DFT results

At the PBEsol level, Mn3GaN [Pm-3m] shows an enthalpy of formation of -0.42 eV per atom.